Computed values

We ran optB88-vdW//r2SCAN+rVV10 on the reaction Ru(tmm)(CO)3 → Ru(tmm)(CO)2* + CO (Ru(tmm)(CO)3 = tricarbonyl(trimethylenemethane)ruthenium) at a full inhibitor layer of ethanol (bound by EtOH + OH* → C2H5O* + H2O; 4.1 per nm²), less one molecule per cell, on amorphous TiO2 film surface with an areal OH density of 4.1/nm² (1.46 nm² cell) (remark: not checked against measurements; an unconfirmed saddle; one patch of a glass that a learned potential made) and found that its apparent activation energy relative to the separated reactants is 0.81 eV, its ETS − EIS, with the adsorbed state as initial state (IS) is 1.62 eV and its inhibitor-induced shift in transition-state energy (inhibited minus uninhibited surface, each at its best site) is 0.09 eV. When the reaction N-[C6H12BO2]* + MoCl5 → N-MoCl4* + [C6H12BO2]Cl at a full inhibitor layer of pinacolborane (bound by HBpin + H* → BC6H12O2* + H2; 1.7 per nm²), less one molecule per cell, on NH2/NH-terminated amorphous Si3N4 (4.3 NH2/nm², 4.3 NH/nm²) (1.16 nm² cell) is calculated with r2SCAN+rVV10 (remark: not checked against measurements; its edge-sharing tetrahedra may be unusually reactive; one patch of a glass that a learned potential made; the slab has a lower form), the apparent activation energy relative to the separated reactants is 1.67 eV, the ETS − EIS, with the adsorbed state as initial state (IS) is 3.30 eV, the reaction energy to the adsorbed products, relative to the separated reactants is -1.13 eV and the reaction energy from the separated reactants to the separated products is -0.72 eV. We ran HSE06-D3(BJ)//r2SCAN+rVV10 on the reaction Hf(NMe2)4 → Hf(NMe2)3* + NMe2* (Hf(NMe2)4 = tetrakis(dimethylamido)hafnium) at a full inhibitor layer of bis(dimethylamino)dimethylsilane (bound by SiMe2(NMe2)2 + H* → SiC4H12N* + C2H7N; 1.4 per nm²), less one molecule per cell, on Cu2O(100) with 5.6 bridging OH per nm² (a model of copper's native oxide) (1.43 nm² cell) (remark: not checked against measurements; from a constrained structure, not a true saddle) and found that its apparent activation energy relative to the separated reactants is -0.94 eV and its ETS − EIS, with the adsorbed state as initial state (IS) is 0.70 eV. When the reaction Ru(C6H6)(chd) → Ru(chd)* + C6H6* (and then C6H6 leaves to the gas; Ru(C6H6)(chd) = (benzene)(1,3-cyclohexadiene)ruthenium) on bare (100) face of TiN (1.16 nm² cell) is calculated with RPBE//r2SCAN+rVV10 (remark: r2SCAN+rVV10 missed its lab check on barriers; a higher saddle may lie on the way), the apparent activation energy relative to the separated reactants is 1.52 eV. When the reaction Hf(NEtMe)4 → Hf(NEtMe)3* + NEtMe* (Hf(NEtMe)4 = tetrakis(ethylmethylamido)hafnium) at a full inhibitor layer of acetylacetone (enol) (bound by Hacac → C5H7O2* + ½ H2; 2.5 per nm²) on clean Ru(0001) (1.57 nm² cell) is calculated with optB88-vdW//r2SCAN+rVV10 (remark: not checked against measurements; the inhibitors move aside, over an unknown barrier), the apparent activation energy relative to the separated reactants is 0.73 eV, the ETS − EIS, with the adsorbed state as initial state (IS) is 2.15 eV, the inhibitor-induced shift in transition-state energy (inhibited minus uninhibited surface, each at its best site) is 3.04 eV and the reaction energy to the adsorbed products, relative to the separated reactants is -1.17 eV. When the reaction RuO4 → RuO3* + O* at a full inhibitor layer of acetic acid (bound by AcOH → C2H3O2* + ½ H2; 6.7 per nm²), less one molecule per cell, on bare Cu(111) (1.48 nm² cell) is calculated with r2SCAN+rVV10 (remark: not checked against measurements; the inhibitors move aside, over an unknown barrier), the apparent activation energy relative to the separated reactants is -1.68 eV, the ETS − EIS, with the adsorbed state as initial state (IS) is 0.77 eV, the inhibitor-induced shift in transition-state energy (inhibited minus uninhibited surface, each at its best site) is 1.13 eV and the reaction energy to the adsorbed products, relative to the separated reactants is -1.84 eV. We ran r2SCAN+rVV10 on the reaction [C6H5N]H* + Mo(NMe2)4 → [C6H5N]Mo(NMe2)3* + HNMe2 (Mo(NMe2)4 = tetrakis(dimethylamido)molybdenum) at a full inhibitor layer of aniline (bound by aniline → C6H6N* + ½ H2; 2.6 per nm²) on clean Mo(110) (1.54 nm² cell) (remark: not checked against measurements) and found that its apparent activation energy relative to the separated reactants is 0.96 eV, its ETS − EIS, with the adsorbed state as initial state (IS) is 1.72 eV, its reaction energy to the adsorbed products, relative to the separated reactants is -0.23 eV and its reaction energy from the separated reactants to the separated products is -0.01 eV. We ran rev-vdW-DF2//r2SCAN+rVV10 on the reaction MoCl5 → MoCl4* + Cl* at a full inhibitor layer of diethyl sulfide (bound by Et2S → C2H5S* + C2H5*; 2.7 per nm²) on clean W(110) (1.48 nm² cell) (remark: not checked against measurements; from a constrained structure, not a true saddle; the inhibitors move aside, over an unknown barrier) and found that its apparent activation energy relative to the separated reactants is -2.78 eV, its ETS − EIS, with the adsorbed state as initial state (IS) is 0.72 eV and its inhibitor-induced shift in transition-state energy (inhibited minus uninhibited surface, each at its best site) is 3.36 eV.